Computed values

At the DFT (r2SCAN) level, a dilute Li solute in LiCu47Sn16 (Cm) shows a dopant solution energy of -0.57 eV, a dissolution energy per dopant atom at saturation of 0.23 eV, a change in supercell volume induced by a single dopant atom of 0.9 Å^3 and a solute-vacancy binding energy of 0.02 eV.
According to DFT (r2SCAN), CdGa4Sb4Se (Cm) has a r2SCAN high-frequency relative permittivity of 13.27.
According to DFT (r2SCAN), ordered CdTe0.2Se0.8 (I-4m2) has an atomic volume of 30.1 Å^3/atom.
At the r²SCAN+U level, GeVO4 (I4_1md) shows a G-modulus of 142 GPa and an E-modulus of 360 GPa.
At the DFT (r2SCAN) level, ScCoB4 (Pbam) shows a magnetic moment of 0.00 μB per atom.
According to RPBE, La5Sb4Te (Immm) has an O adsorption energy (RPBE) of -0.60 eV, a RPBE adsorption energy of CO of -0.38 eV and a RPBE adsorption energy of O relative to that of CO of -0.22 eV.
At the r²SCAN+rVV10 level, orthorhombic bismuth metasilicate (Cmc2_1) shows an atomic volume of 13.7 Å^3/atom.
According to DFT (r2SCAN), a (013)-oriented surface of Sc3CuSi2 (Pnma) has a specific surface energy of 1.36 J/m2.